TaSi2 (P6222), Ag migration by the vacancy mechanism, on Ta's site, paired with a vacancy of Ta, rich limits set by the pure elements or spontaneous vacancies, ignoring other compounds; RPBE on r2SCAN geometries (remark: the same calculation in r2SCAN missed its lab check; an upper bound; a lower path may be missing; diffusion in real samples may be far faster); activation energy of diffusion with equilibrium vacancies, Ta-rich: 8.11 eV; activation energy of diffusion with equilibrium vacancies, Si-rich: 6.77 eV
pristine RuAl(110), C atom (bonded to 3 H and N; one of 2 alike) of intact adsorbed SiMe3(NMe2), at a coverage of 1.00/nm²; r2SCAN ΔSCF on r2SCAN+rVV10 geometries (remark: not checked against measurements); C 1s core-electron binding energy shift (ΔCEBE) from C with 3 H and one N as bonded neighbours in an isolated DMATMS molecule, adsorbate-free work function added: -0.72 eV; initial-state shift ΔE_init(C 1s) relative to C bonded to 3 H and N in a free SiMe3(NMe2) molecule, corrected by adding the work function of the slab without adsorbate: 1.46 eV; ΔBE_final(C 1s) (screening term, vs C bonded to 3 H and N in gas-phase Me3SiNMe2, adsorbate-free surface WF added): -2.18 eV
amorphous indium-gallium oxide (1:2 In:Ga), Ga atom (bonded to 4 O and 1 H; to 4 O without the defect; 1.94 Å from the defect) at interstitial H (charge -1; as H on metal; nearest metals In at 1.8 Å, Ga at 1.9 Å, Ga at 3.2 Å, In at 3.3 Å and Ga at 3.7 Å); r2SCAN (remark: not checked against measurements; a learned potential made the glass; usually not the lowest form at this charge; without the cell's charged background, about 0.2 eV higher per unit of positive charge; with the core hole its sign may differ); initial-state Ga 1s core-level shift (CLS) from the mean Ga binding energy in the defect-free film: -0.21 eV; initial-state Ga 1s core-level binding energy shift relative to the same atom in the defect-free structure: -0.05 eV
fluorinated w-ZnO(10-10) (11.9 F/nm²), reaction Zn* + F* + Hacac(g) → Zn(acac)* + HF(g) at a top Zn atom (originally bonded to 4 F and 1 O), A = 1.34 nm² per surface cell; r2SCAN+rVV10 (remark: not checked against measurements; the surface is metastable, as it has a lower form); ligand uptake energy (negative = exothermic): -0.81 eV
SiOC(CH3)(CHC(CH3)(O)) adsorbed on Ir(111); RPBE//rev-vdW-DF2 (remark: the same calculation in rev-vdW-DF2 missed its lab check); formation energy relative to CH4(g), H2O(g), SiH4(g) and H2(g): 5.26 eV
N–O bond scission in NO* to give N* and O* on Si-terminated hexagonal MoSi2(10-11); harmonic transition-state theory on r2SCAN+rVV10//rev-vdW-DF2 (remark: the same calculation in rev-vdW-DF2 missed its lab check on barriers); decadic logarithm of the forward rate coefficient in s⁻¹ at 200 °C: 11.6; decadic logarithm of the forward rate coefficient in s⁻¹ at 300 °C: 11.9; decadic logarithm of the forward rate coefficient in s⁻¹ at 400 °C: 12.1; log₁₀(k_−1/s⁻¹), reverse step, per site with θ = 1 for each reacting adsorbate, T = 300 °C: -9.4
nitrogen substituting for oxygen in amorphous InGaZnO4, at an O site originally bonded to Ga at 1.92 Å, Zn at 2.00 Å, Ga at 2.11 Å, In at 2.25 Å; DD-PBE0 (remark: a learned potential made the glass; not checked against measurements, and a related check on crystals missed; a single hole may be bound too weakly; one site in one model); E_CBM - E(1+/0): 1.29 eV; E_CBM - E(0/1-): 1.55 eV; E(1+/0) - E_VBM: 2.07 eV; E(0/1-) - E_VBM: 1.81 eV
c-Si, substitutional In impurity, [defect] = 1×10²⁰ cm⁻³, q = -1, ignoring scattering from mobile carriers; HSE06 (partly with r2SCAN force constants) + T-matrix and Boltzmann transport (remark: the same calculation in r2SCAN missed its lab check on dopants that give free carriers); average mass-only phonon-defect scattering rate at 1 THz: 0.29 ns⁻¹; average mass-only phonon-defect scattering rate at 1.5 THz: 2.0 ns⁻¹; average mass-only phonon-defect scattering rate at 2 THz: 11 ns⁻¹; average mass-only phonon-defect scattering rate at 3 THz: 290 ns⁻¹; average mass-only phonon-defect scattering rate at 4 THz: 90 ns⁻¹; average mass-only phonon-defect scattering rate at 6 THz: 59 ns⁻¹
reaction Al(CH3CH(CH2)CH3)2(Me-amd)* → Al(CH3CH(CH2)CH3)(Me-amd)* + CH3CH(CH2)CH3* on Al-terminated θ-CuAl2(001), Me-amd: N,N'-dimethylacetamidinate; harmonic transition-state theory on RPBE//rev-vdW-DF2 (remark: the reactant is unbound in this method, so this means little); decadic logarithm of the forward rate coefficient in s⁻¹ at 200 °C: 2.6; decadic logarithm of the forward rate coefficient in s⁻¹ at 300 °C: 4.3; decadic logarithm of the forward rate coefficient in s⁻¹ at 400 °C: 5.4
cubic GaAs (F-43m, cubic), Be on Ga's site at the As core of the 90° Shockley partial, Burgers vector 1/6⟨112⟩, line along ⟨110⟩, glide plane (111), core structure: glide set, with the double-period reconstruction, one defect per 16.0 Å of line; HSE06 on r2SCAN geometries (remark: the same calculation in r2SCAN missed its lab check in Si; includes the potential of a charged line, which depends on the cell); binding energy to the dislocation (positive = attractive) at a Fermi level 0.25 eV above the VBM: 0.41 eV; binding energy to the dislocation (positive = attractive) at a Fermi level 1.11 eV above the VBM: 0.41 eV
an isolated pair of neutral Na and Cl atoms, lowest electronic state found, spin-unrestricted; scalar-relativistic r2SCAN; net number of unpaired spins at a separation of 0.8 Å: 0.00; net number of unpaired spins at a separation of 0.9 Å: 0.00; net number of unpaired spins at a separation of 1 Å: 0.00; net number of unpaired spins at a separation of 1.1 Å: 0.00; net number of unpaired spins at a separation of 1.2 Å: 0.00; net number of unpaired spins at a separation of 1.3 Å: 0.00
CO2 at the H-terminated 4H-SiC(0001) surface, one H atom per topmost Si, not dissociated, surface concentration 1.02E14 cm-2; RPBE-D3//r2SCAN+rVV10 (remark: not checked against measurements); E_ads (negative for stable adsorption): -0.14 eV
In(C5H7O2)3 on hydroxylated α-Al2O3(0001) with 15.3 bridging OH per nm², not dissociated, surface concentration 0.73E14 cm-2; r2SCAN+rVV10 (remark: not checked against measurements); E_ads (negative for stable adsorption): -1.91 eV
reaction Ru(tmm)(CO)3(g) + SiH4(g) → RuSi(s) + 2 C2H4(g) + 3 CO(g) + H2(g), tmm: trimethylenemethane; optB88-vdW//rev-vdW-DF2 (remark: this method missed its lab check, putting depositions too far uphill); electronic energy change of the reaction, ΔE: 1.44 eV; free energy of reaction, ΔG_r, at 200 °C and a partial pressure of 1 bar for each gas: -1.46 eV; free energy of reaction, ΔG_r, at 300 °C and a partial pressure of 1 bar for each gas: -2.04 eV; free energy of reaction, ΔG_r, at 400 °C and a partial pressure of 1 bar for each gas: -2.61 eV
gaseous SiMe(OEt)2, name: diethoxo(methyl)silicon; ωB97X-D3(BJ); zero point energy (ZPE): 4.891 eV
gas-phase ion-pair dissociation e⁻ + CHFBrI → CHBrI⁺ + F⁻ + e⁻; r2SCAN-D4//ωB97X-D3(BJ) (remark: not checked against measurements); thermodynamic threshold (T = 0 K): 9.06 eV
cubic W (Im-3m, cubic), stretched along [210], otherwise unconstrained; r2SCAN; lateral strain ε_lat parallel to [001] at 15% axial extension: -3.4 %
interstitial O near the a-Al2O3/a-InGaZnO4 interface, 3.9 Å into the amorphous InGaZnO4 from interface 1, bonded to 1 Ga + 2 O at charge +2, bonded to 1 Ga + 2 In at charge -2; HSE06 (remark: one site in one model; its depth differs with its charge); net spin magnetic moment in charge state +1: 1 μB; distance from the O atom to its nearest bonded neighbour, O, charge state +1: 1.296 Å; Q(O) from IAO analysis, charge state +1: -0.20 e; maximum Hirshfeld spin moment on a single atom (O), charge state +1: 0.47 μB
freestanding (011)-oriented HfO2 thin film 8 cation layers thick, cut from the ferroelectric orthorhombic Pca2_1 phase, 37 Å² surface cell with 3 O chemisorbed on each side in a peroxide configuration, polar along [001]; one-shot HSE06 on r2SCAN+rVV10 orbitals and geometries (remark: not checked against measurements; the k-mesh can miss a band edge); EA (bulk band edge, positive polar face): 2.33 eV; E_vac − E_CBM(bulk) at the negative polar face: 3.57 eV
tetragonal Al3Hf (I4/mmm, tetragonal), O dopant on an Al site, Al on 2b sites, Al3Ti prototype (D0_22); r2SCAN; relaxation volume in a 256-site supercell: -5.7 Å³; separation between the defect atom and its nearest Hf neighbour: 2.27 Å; Bader charge of the O defect atom: -1.34 e
cubic CoSi2 (Fm-3m, cubic), Ti dopant on a Co site; r2SCAN (remark: not checked against measurements); E_sol(Ti), μ_Ti = E_bulk(Ti), μ_Co = E_bulk(Co): 2.15 eV
the reaction RhH(PF3)3* → RhH(PF3)2* + PF3* on Al/Rh-terminated RhAl(110); harmonic transition-state theory on r2SCAN+rVV10//rev-vdW-DF2 (remark: the same calculation in rev-vdW-DF2 missed its lab check on barriers); decadic logarithm of the forward rate coefficient in s⁻¹ at 200 °C: 3.4; decadic logarithm of the forward rate coefficient in s⁻¹ at 300 °C: 5.1; decadic logarithm of the forward rate coefficient in s⁻¹ at 400 °C: 6.3; log₁₀(k_−1/s⁻¹), reverse step, per site with θ = 1 for each reacting adsorbate, T = 300 °C: -1.6
non-crystalline SiO2 with 4.1 surface OH groups per square nanometer, reaction Ru(tmm)(CO)3 → Ru(tmm)(CO)2* + CO (Ru(tmm)(CO)3 = tricarbonyl(trimethylenemethane)ruthenium) at a full inhibitor layer of butanoic acid (bound by nPrCOOH + OH* → C4H7O2* + H2O; 3.4 per nm²), 1.45 nm² slab cell, gas phase at 10 Pa; transition-state theory on HSE06-D3(BJ)//r2SCAN+rVV10 (remark: not checked against measurements; an unconfirmed saddle; one patch of a glass that a learned potential made; the slab has a lower form; with estimated vibrations); activation energy of the reaction from the adsorbed state, from the local Arrhenius slope at 250 °C: 2.04 eV; log10[k(250 °C)/s⁻¹] for the adsorbed precursor state reacting: -7.8; log10 of the backward rate constant (s⁻¹) at 250 °C: 11.8; decadic logarithm of the reaction probability per incident molecule at 250 °C: -19.9
a Ga dangling bond (backed by two As and one O) near the interface of Al2O3 on Ga-terminated GaAs(001), 0.8 Å into the GaAs from interface 1, the upper cation-terminated (001) face of GaAs against Al2O3, total charge 0, reaction: Ga• + H2 → Ga-H + H; r2SCAN+rVV10 (remark: one path at one site in one model; the released atom ends up bonded, not free; the H2 is bound to the site; not checked against measurements); E_TS − E_IS: 0.67 eV; reverse reaction barrier: 0.78 eV; reaction energy ΔE_r (E_FS − E_IS): -0.12 eV